First-principles data

In4Al3P7 in R3m, neutral In vacancy (site 4 of 4), 42-atom cell, from the pure elements
functional: GGA-PBEsol
remark: doubtful
ΔE_f: 3.91 eV